DFT results

CCSD(T)//ωB97X-D3(BJ) gives the gas-phase dissociative ionization e⁻ + ZnMe(NSi2H6) → ZnMe⁺ + NSi2H6 + 2 e⁻ (remark: not checked against measurements) a thermodynamic energy threshold E_thr at 0 K of 11.57 eV.
ωB97M-V//ωB97X-D3(BJ) predicts that the gas-phase dissociative electron attachment e⁻ + MnCp → Mn + Cp⁻ (remark: not checked against measurements) has a thermodynamic energy threshold E_thr at 0 K of 0.40 eV.
ωB97M-V//ωB97X-D3(BJ) predicts that AlH₂⁻ formation through loss of neutral SiH₃O in DEA to gaseous AlH₂(OSiH₃) (remark: not checked against measurements) has a thermodynamic energy threshold E_thr at 0 K of 4.74 eV.
r2SCAN-D4//ωB97X-D3(BJ) gives the gas-phase dissociative ionization e⁻ + Al(iPr)Cl2 → AlCl2 + iPr⁺ + 2 e⁻ (remark: not checked against measurements) a thermodynamic energy threshold E_thr at 0 K of 10.21 eV.
PBE0-D3(BJ)//ωB97X-D3(BJ) gives the gas-phase dissociative electron attachment e⁻ + AlH(NEt2) → AlH⁻ + NEt2 (remark: not checked against measurements) a thermodynamic energy threshold E_thr at 0 K of 2.14 eV.
CCSD(T)//ωB97X-D3(BJ) predicts that the gas-phase dissociative ionization e⁻ + MoEtCl → MoCl + C2H5⁺ + 2 e⁻ (remark: not checked against measurements) has a thermodynamic energy threshold E_thr at 0 K of 10.65 eV.
ωB97M-V//ωB97X-D3(BJ) gives gas-phase dissociative attachment (e + Ge(SiCl₃)Cl₃ → SiCl₃⁻ + GeCl₃) (remark: not checked against measurements) a thermodynamic energy threshold E_thr at 0 K of -0.10 eV.
B2GP-PLYP-D3(BJ)//ωB97X-D3(BJ) predicts that ion-pair production in the gas phase (e + SiF(NH₂)₂ → Si(NH₂)₂⁺ + F⁻ + e) (remark: not checked against measurements) has a thermodynamic energy threshold E_thr at 0 K of 9.34 eV.
PBE0-D3(BJ)//ωB97X-D3(BJ) predicts that dissociative electron ionisation of an isolated MoO₂Cl₂(AsH₃) molecule into MoOCl₂(AsH₃)⁺, atomic oxygen and 2 outgoing electrons (remark: not checked against measurements) has a thermodynamic energy threshold E_thr at 0 K of 12.79 eV.
ωB97M-V//ωB97X-D3(BJ) gives dissociative electron ionisation of an isolated TiF(OH)₃ molecule into Ti(OH)₃⁺, atomic fluorine and 2 outgoing electrons (remark: not checked against measurements) a thermodynamic energy threshold E_thr at 0 K of 13.11 eV.
B2GP-PLYP-D3(BJ)//ωB97X-D3(BJ) gives the gas-phase dissociative ionization e⁻ + AlCl(SH) → Al(SH) + Cl⁺ + 2 e⁻ (remark: not checked against measurements) a thermodynamic energy threshold E_thr at 0 K of 16.19 eV.
r2SCAN-D4//ωB97X-D3(BJ) predicts that the gas-phase dissociative electron attachment e⁻ + Ge(OH)(OiPr) → Ge(OiPr)⁻ + OH (remark: not checked against measurements) has a thermodynamic energy threshold E_thr at 0 K of 3.60 eV.
PBE0-D3(BJ)//ωB97X-D3(BJ) gives the gas-phase dissociative electron attachment e⁻ + Mo(dmae) → Mo⁻ + dmae (dmae: 2-dimethylaminoethoxo) (remark: not checked against measurements) a thermodynamic energy threshold E_thr at 0 K of 2.72 eV.
r2SCAN-D4//ωB97X-D3(BJ) predicts that the gas-phase dissociative ionization e⁻ + SnCl4(NMe3) → SnCl4⁺ + NMe3 + 2 e⁻ (remark: not checked against measurements) has a thermodynamic energy threshold E_thr at 0 K of 11.80 eV.
CCSD(T)//ωB97X-D3(BJ) predicts that dissociative electron ionisation of an isolated B(GeH₃)Cl₂ molecule into B(GeH₃)Cl⁺, atomic chlorine and 2 outgoing electrons (remark: not checked against measurements) has a thermodynamic energy threshold E_thr at 0 K of 11.85 eV.
B2GP-PLYP-D3(BJ)//ωB97X-D3(BJ) predicts that the gas-phase dissociative ionization e⁻ + B(iPr)Cl2 → B(iPr)Cl⁺ + Cl + 2 e⁻ (remark: not checked against measurements) has a thermodynamic energy threshold E_thr at 0 K of 11.57 eV.
B2GP-PLYP-D3(BJ)//ωB97X-D3(BJ) predicts that the gas-phase dissociative ionization e⁻ + InF2(OH) → InF2⁺ + OH + 2 e⁻ (remark: not checked against measurements) has a thermodynamic energy threshold E_thr at 0 K of 12.43 eV.
r2SCAN-D4//ωB97X-D3(BJ) gives CF₃⁻ formation through loss of neutral CN in DEA to gaseous CF₃CN (parent molecule: trifluoroacetonitrile) (remark: not checked against measurements) a thermodynamic energy threshold E_thr at 0 K of 3.12 eV.
PBE0-D3(BJ)//ωB97X-D3(BJ) predicts that ion-pair production in the gas phase (e + SiHFCl → SiFCl⁺ + H⁻ + e) (remark: not checked against measurements) has a thermodynamic energy threshold E_thr at 0 K of 11.32 eV.
ωB97M-V//ωB97X-D3(BJ) gives the reaction GeH(OH)₃(g) + e⁻ → Ge(OH)₃(g) + H⁻(g) (remark: not checked against measurements) a thermodynamic energy threshold E_thr at 0 K of 2.71 eV.
PBE0-D3(BJ)//ωB97X-D3(BJ) gives the gas-phase dissociative electron attachment e⁻ + NsBu2 → CH3CH2CH(CH3)N + CH3CHCH2CH3⁻ (parent molecule: di-sec-butylaminyl radical) (remark: not checked against measurements) a thermodynamic energy threshold E_thr at 0 K of 3.36 eV.
r2SCAN-D4//ωB97X-D3(BJ) predicts that e + TiO → Ti+ + O- + e (ion-pair production, gas phase) (remark: not checked against measurements) has a thermodynamic energy threshold E_thr at 0 K of 12.28 eV.
r2SCAN-D4//ωB97X-D3(BJ) predicts that the gas-phase dissociative electron attachment e⁻ + Mo(EtCp)(CO)2(NO) → Mo(CO)2(NO) + EtCp⁻ (remark: not checked against measurements; the double hybrid and the other functionals disagree) has a thermodynamic energy threshold E_thr at 0 K of 3.22 eV.
ωB97M-V//ωB97X-D3(BJ) predicts that the reaction ZnF(OH)(g) + e⁻ → Zn(OH)(g) + F⁻(g) (remark: not checked against measurements) has a thermodynamic energy threshold E_thr at 0 K of 1.92 eV.